Computed values

a-InGaZnO4 at a low density of 5.24 g/cm³, O atom (bonded to 2 In and 2 Zn; 3.85 Å from the defect) at an O vacancy holding one H (charge -1; as H on metal; the missing O was bonded to 1 Ga and 2 Zn; nearest metals Zn at 1.6 Å, Ga at 1.7 Å, Zn at 2.1 Å, Zn at 2.8 Å and Zn at 3.7 Å)
functional: DFT (r2SCAN)
remark: such values missed their lab check; a learned potential made the glass; it may ionize in a larger cell; metals trap two of the electrons, and in HSE06 such forms are almost never as stable as charge +1; the sign means little, as η is near 1
nuclear quadrupole coupling constant C_Q of ¹⁷O: 1.42 MHz
EFG asymmetry parameter η: 0.97